Within rVV10, the (110) surface of MnAlSi (I4mm) (4.2 Å film) is found to have a specific surface energy of 1.73 J m⁻².
A (11-20) slab of ZnCa (R-3m) (film 4.3 angstroms in thickness) was studied in r²SCAN, where its specific surface energy equals 0.75 J m⁻².